Task: estimate the DFT (PBEsol) result for Ta substituting for Sr in tetragonal SrHfO3 in I4/mcm (1 in 8).
Answer: total spin magnetic moment of the cell 3.001 μ_B and largest atomic spin magnetic moment 1.674 μ_B

Q: What does DFT (PBEsol) give for a neutral tantalum-on-molybdenum antisite defect (next to 6 Se) in Mo2Ta2Se5Te3 in P3m1 (36-atom supercell) (remark: doubtful)?
A: The total spin magnetic moment of the cell is 0.000 μ_B.